First-principles data

1. In on Si's site near the interface of amorphous SiO₂ on amorphous InGaZnO₄ (model 2), interface 1, depth 0.3 Å into a-SiO₂, 4 oxygen neighbors: hybrid DFT (HSE06) (remark: one site in one model; this method missed its lab check; includes rebonding) vertical charge transition level above the VBM of amorphous InGaZnO₄ (charge 0 → -1) 2.80 eV, Franck-Condon relaxation energy in charge state -1 after the vertical transition from 0 2.02 eV, 1D configuration coordinate offset ΔQ, charge states 0/-1 7.9 amu^½ Å